| crystal | symmetry | system | functional | remark | minimum H ion energy to give the threshold recoil (for any lasting damage) [eV] | minimum He ion energy to give the threshold recoil (for any lasting damage) [eV] | minimum B ion energy to give the threshold recoil (for any lasting damage) [eV] | minimum F ion energy to give the threshold recoil (for any lasting damage) [eV] | minimum Ar ion energy to give the threshold recoil (for any lasting damage) [eV] | minimum As ion energy to give the threshold recoil (for any lasting damage) [eV] |
|---|---|---|---|---|---|---|---|---|---|---|
| Si | Fd-3m | recoiling Si atom, bonded to 4 Si, 144-atom cell at 0 K, kicked about 3° off [210], 38° from pointing at a bonded neighbour, on a line that passes 1.4 Å from the Si atom 3.6 Å ahead | r2SCAN molecular dynamics | not checked against measurements; may be too low, as the damage wasn't relaxed; from the kinematics of one head-on collision with a free atom | 123 | 37.6 | 20.4 | 17.0 | 16.9 | 20.7 |